Computed values

In-Ga-O in the amorphous phase (In:Ga at. ratio 2:1), O atom (bonded to 2 In and 1 Ga; 2.63 Å from the defect) at an O vacancy holding one H (charge +1; as H on metal; the missing O was bonded to 2 In and 2 Ga; nearest metals In at 1.9 Å, Ga at 2.0 Å, In at 2.1 Å, Ga at 2.9 Å and Ga at 3.6 Å) by LAK on r²SCAN geometries (remark: such values missed their lab check; a learned potential made the glass; includes a lasting rearrangement of the glass) → quadrupole coupling C_Q of ¹⁷O 4.69 MHz
In-Ga-O in the amorphous phase (In:Ga at. ratio 1:1), O atom (bonded to 3 In and 1 Ga; 3.64 Å from the defect) at an O vacancy holding one H (charge +1; as H on metal; the missing O was bonded to 3 In and 1 Ga; nearest metals Ga at 1.9 Å, In at 2.3 Å, In at 2.6 Å, In at 2.7 Å and Ga at 3.6 Å) by LAK on r²SCAN geometries (remark: such values missed their lab check; a learned potential made the glass; the sign means little, as η is near 1) → quadrupole coupling C_Q of ¹⁷O 1.59 MHz
amorphous InGaZnO4 (cooled at 270 K/ps), O atom (bonded to 3 In and 1 Zn; 2.78 Å from the defect) at interstitial H (charge -1; as a hydroxyl; nearest metals In at 2.4 Å, In at 2.6 Å, Zn at 2.6 Å, Zn at 2.8 Å and Ga at 2.9 Å) by HSE06 on r²SCAN geometries (remark: such values missed their lab check; a learned potential made the glass; it may ionize in a larger cell; metals trap two of the electrons, and in HSE06 such forms are almost never as stable as charge +1; includes a lasting rearrangement of the glass) → quadrupole coupling C_Q of ¹⁷O 4.04 MHz
amorphous In-Ga-Zn oxide (In:Ga:Zn = 2:1:3), O atom (bonded to 1 In, 1 Ga and 2 Zn at 1.98 to 2.18 Å), defect-free, quenched sample 6 by LAK on r²SCAN geometries (remark: such values missed their lab check; a learned potential made the glass) → quadrupole coupling C_Q of ¹⁷O 4.14 MHz
Ga-Zn-O in the amorphous phase (Ga:Zn at. ratio 1:1), O atom (bonded to 1 Ga and 2 Zn at 1.79 to 1.94 Å), defect-free, melt-quenched sample 6 by r²SCAN with semicore states (remark: such values missed their lab check; a learned potential made the glass) → quadrupole coupling C_Q of ¹⁷O 4.51 MHz
Ga-Zn-O in the amorphous phase (Ga:Zn at. ratio 2:1), O atom (bonded to 3 Ga; 3.38 Å from the defect) at interstitial H (charge +1; as a hydroxyl; nearest metals Zn at 2.3 Å, Ga at 2.4 Å, Zn at 2.8 Å, Ga at 3.0 Å and Ga at 3.1 Å) by DFT (r2SCAN) (remark: such values missed their lab check; a learned potential made the glass) → quadrupole coupling C_Q of ¹⁷O 6.38 MHz, field-gradient asymmetry η 0.21
amorphous Ga2O3, O atom (bonded to 3 Ga; 2.79 Å from the defect) at an O vacancy holding one H (charge +1; as H on metal; the missing O was bonded to 3 Ga; nearest metals Ga at 1.7 Å, Ga at 1.9 Å, Ga at 2.3 Å, Ga at 3.0 Å and Ga at 3.7 Å) by DFT (r2SCAN) (remark: such values missed their lab check; a learned potential made the glass) → quadrupole coupling C_Q of ¹⁷O 4.86 MHz, field-gradient asymmetry η 0.56
non-crystalline In₂O₃, O atom (neighbours In at 2.11 Å (which has 5 O), In at 2.14 Å (6 O), In at 2.18 Å (5 O); 3.76 Å from the defect) at an O vacancy with one H 2.5 Å away (charge -1; as H on metal; the missing O was bonded to 3 In; the metals nearest to the vacant site are In at 1.7 Å, In at 2.0 Å, In at 2.5 Å, In at 3.3 Å and In at 4.0 Å) by LAK on r²SCAN geometries (remark: such values missed their lab check; a learned potential made the glass; it may ionize in a larger cell; metals trap two of the electrons, and in HSE06 such forms are almost never as stable as charge +1) → quadrupole coupling C_Q of ¹⁷O 4.54 MHz, field-gradient asymmetry η 0.54
amorphous In-Ga-Zn-O (In:Ga:Zn = 1:3:6), O atom (bonded to 1 In, 1 Ga and 1 Zn at 1.77 to 2.18 Å), defect-free, melt-quenched sample 6 by r²SCAN with semicore states (remark: such values missed their lab check; a learned potential made the glass) → quadrupole coupling C_Q of ¹⁷O 4.79 MHz
amorphous In-Ga-Zn-O (In:Ga:Zn = 3:1:1), O atom (bonded to 3 In; 2.96 Å from the defect) at an O vacancy holding one H (charge +1; as H on metal; the missing O was bonded to 2 In and 2 Zn; nearest metals Zn at 1.7 Å, Zn at 1.8 Å, In at 2.5 Å, In at 2.7 Å and Zn at 3.6 Å) by HSE06 on r²SCAN geometries (remark: such values missed their lab check; a learned potential made the glass) → quadrupole coupling C_Q of ¹⁷O 5.56 MHz
In-Ga-O in the amorphous phase (In:Ga at. ratio 3:1), O atom (bonded to 3 In; 2.56 Å from the defect) at an O vacancy (charge +2; the missing O was bonded to 4 In; nearest metals In at 2.2 Å, In at 2.4 Å, In at 2.7 Å, In at 2.7 Å and In at 3.3 Å) by LAK on r²SCAN geometries (remark: such values missed their lab check; a learned potential made the glass; includes a lasting rearrangement of the glass) → quadrupole coupling C_Q of ¹⁷O 4.71 MHz
amorphous In-Ga-Zn oxide (In:Ga:Zn = 1:1:4), O atom (bonded to 1 In, 1 Ga and 1 Zn; 3.05 Å from the defect) at interstitial H (charge -1; as H on metal; nearest metals In at 1.8 Å, In at 2.1 Å, Zn at 2.2 Å, Zn at 2.4 Å and Zn at 3.2 Å) by HSE06 on r²SCAN geometries (remark: such values missed their lab check; a learned potential made the glass; usually not the lowest form at this charge) → quadrupole coupling C_Q of ¹⁷O 5.30 MHz